First-principles data

Co10BGe6 [P-31m, trigonal]
functional: GGA-PBE
magnetic moment: 0.22 μB/atom

W2S3Se, 2D slab
functional: GGA-PBEsol
remark: doubtful
IP: 5.37 eV

ReNbS4 [P-6m2, hexagonal]
functional: r2SCAN+D3(BJ)
V/N: 18.5 Å³ per atom

Ge4SSe3 [P4/mmm, tetragonal]
functional: GGA-PBEsol
lowest optical phonon frequency at Γ (imaginary shown as negative): -99.32 cm-1

W3Mo4 [Fmmm]
functional: GGA-PBE
density of states within about 0.2 eV of the Fermi energy: 0.570 states/eV per atom

Ga2Zn3Mn2 [Pnma, orthorhombic]
functional: GGA-PBE
cell length a: 7.888 Å
b-axis lattice constant: 4.315 Å
unit cell dimension c: 12.26 Å

Sn2GeSeTe2 [P-3m1, trigonal], -1.5% biaxial strain in the (10-10) plane
functional: GGA-PBE
unit cell dimension c: 10.49 Å
ρ: 6.256 g/cm^3
mean NN distance: 3.002 Å
shortest Sn–neighbor distance in the first coordination shell: 3.007 Å
first-shell Sn bond distance (max.): 3.157 Å
(10-10) out-of-plane strain: 1.146 %

Cd5SeTe4 [I-4, tetragonal], +4.5% uniaxial strain along [110]
functional: GGA-PBEsol
V/N: 32.9 Å³ per atom

TiTa5C6 [Pmmm, orthorhombic]
functional: PET-MAD-S 1.6 (machine-learned potential)
lowest optical phonon frequency at Γ (imaginary shown as negative): 76.06 cm-1

MgCaGe [F-43m, cubic], -2% biaxial strain in the (111) plane
functional: GW (G0W0 from PBE)
computed smallest valence-to-conduction band gap at the same k-point: 1.581 eV

HgMgAg2As2S6 [P1, triclinic], +0.75% uniaxial strain along [100]
functional: r²SCAN
energy difference ΔE with respect to the unstrained lattice: 0.198 meV atom⁻¹
longitudinal stress in uniaxial tension (+) or compression (−): 0.416 GPa

GaCu2ScO4 [P-3m1, trigonal], +1.5% biaxial strain in the (0001) plane
functional: PBEsol+U
electron band mass: 0.42 m_0